Computed values

Crystal & System & Theory & Remark & Result \\
\hline
low-cristobalite SiO$_2$(101) (single-silanol coverage: 4.9 nm⁻²) & band of the skeletal bend at CH bonded to two C and Hf (mixed with the skeletal bend at C bonded to three C and Hf; Hf-C stretch of C bonded to three C and Hf; the 3rd highest in wavenumber of 3 such; 2 modes per cell) at the reacting site after the step O-H* + Hf(MeCp)2Me(OMe) → O-Hf(MeCp)2Me* + MeOH, A$_{cell}$ = 1.6 nm² & GGA-PBEsol & not checked against measurements; the product may have lower forms & infrared intensity (per cell, field normal to the surface) 1.4 km/mol \\
β-Si$_3$N$_4$(0001) with 6.0 NH$_2$/nm² and 6.0 NH/nm² & band of the rock of CH3 bonded to N (the higher in wavenumber of 2 such; 3 modes per cell) at the reacting site after the step N-H* + Hf(NMe2)4 → N-Hf(NMe2)3* + HNMe2, A$_{cell}$ = 1.5 nm² & GGA-PBEsol & not checked against measurements; the product may have lower forms & infrared intensity (per cell, field normal to the surface) 13 km/mol \\
Si(100)-(2×1), with one H on each dimer atom & band of the Si-H stretch of SiH bonded to three Si (the lower in wavenumber of 2 such; one mode per cell) at the reacting site after the step Si-H* + Mo(NtBu)2(NMe2)2 → Si-Mo(NtBu)2(NMe2)* + HNMe2, 1.2 nm² cell & GGA-PBEsol & not checked against measurements; the product may have lower forms; rough, from few k-points & infrared intensity (per cell, summed over both in-plane directions) 26 km/mol \\
hydroxylated (0001) surface of hexagonal La$_2$O$_3$ with 10.0 OH groups per square nanometer & band of the antisymmetric La-O stretch of O bonded to three La and Mo (mixed with the bend of OH bonded to three La; skeletal bend at Mo bonded to Cl and four O; one mode per cell) at the reacting site after the step O-H* + MoO2Cl2 → O-MoO2Cl* + HCl, A$_{cell}$ = 1.2 nm² & GGA-PBEsol & not checked against measurements; one of several forms of this termination; the product may have lower forms; less sure, as it couples to atoms that were held; rough, from few k-points & infrared intensity (per cell, summed over both in-plane directions) 89 km/mol \\
H-terminated In$_{0.5}$Ga$_{0.5}$P(001)-(2×2) & band of the symmetric C-H stretch of CH3 bonded to Zn (one mode per cell) at the reacting site after the step Zn(CH3)2(g) + H* → ZnCH3* + CH4(g) (at a surface P atom; with one H on each dimer), A$_{cell}$ = 1.3 nm² & r2SCAN+rVV10 & not checked against measurements; the product may have lower forms & infrared intensity (per cell, field normal to the surface) 8.9 km/mol \\
a-InGaZnO$_4$ terminated by OH at an areal density of 6.9 nm⁻² & band of the O-H stretch of hydrogen-bonded OH bonded to Ga and In (one mode per cell) at the reacting site after the step O-SiH3* + H2O → O-SiH2(OH)* + H2 (earlier: SiH3(NiPr2) binds at O-H and loses NiPr2 as HNiPr2), A$_{cell}$ = 1.2 nm² & rev-vdW-DF2 & not checked against measurements; one small patch, and a learned potential made the glass; the product may have lower forms & infrared intensity (per cell, field normal to the surface) 13 km/mol \\
unpassivated Ge(100) reconstructed into asymmetric dimers with p(2×2) periodicity & band of the symmetric C-H stretch of CH2 bonded to C and N (the higher in wavenumber of 2 such; 2 modes per cell) at the reacting site after the step Hf(NEtMe)4 → Hf(NEtMe)3* + NEtMe*, A$_{cell}$ = 1.3 nm² & r2SCAN+rVV10 & not checked against measurements; the product may have lower forms & infrared intensity (per cell, field normal to the surface) 11 km/mol \\
clean Ir(111) & band of the symmetric C-H stretch of CH2 bonded to C and Ir (one mode per cell) at the reacting site after the step Pt(MeCp)Me3 → C9H15Pt* + H* (Pt(MeCp)Me3 dissociates at a C-H bond of the ring's methyl), A$_{cell}$ = 1.0 nm² & r2SCAN+rVV10 & not checked against measurements; the product may have lower forms & infrared intensity (per cell, field normal to the surface) 1.3 km/mol \\
bare Mo(110) & band of the symmetric C-H stretch of CH3 bonded to C (2 modes per cell) at the reacting site after the step SiH3(NiPr2) → SiH3* + NiPr2*, 1.1 nm² cell & rev-vdW-DF2 & not checked against measurements; the product may have lower forms & infrared intensity (per cell, field normal to the surface) 10 km/mol \\
clean Ru(0001) & band of the skeletal bend at Ru bonded to C and 9 Ru (mixed with the skeletal bend at CH2 bonded to C and three Ru; antisymmetric Ru-C stretch of CH2 bonded to C and three Ru; 2 modes per cell) at the reacting site after the step ZnEt* → Zn* + Et* (earlier: ZnEt2 dissociates at its bond to Et), A$_{cell}$ = 1.0 nm² & r2SCAN+rVV10 & not checked against measurements; the product may have lower forms & infrared intensity (per cell, field normal to the surface) 0.0 km/mol \\
clean Rh(111) & band of the Rh-O stretch of O bonded to Mo and Rh (2 modes per cell) at the reacting site after the step MoO2Cl2 → MoO2Cl* + Cl*, A$_{cell}$ = 1.0 nm² & GGA-PBEsol & not checked against measurements; the product may have lower forms & infrared intensity (per cell, field normal to the surface) 1.2 km/mol \\
hydroxylated m-HfO$_2$(-111) with 2.3 terminal and 2.3 bridging OH groups per nm² & band of the O-H stretch of hydrogen-bonded OH bonded to two Hf (2 modes per cell) at the reacting site before the step O-H* + SiCl4 → O-SiCl3* + HCl, A$_{cell}$ = 1.3 nm² & rev-vdW-DF2 & not checked against measurements & infrared intensity (per cell, field normal to the surface) 74 km/mol \\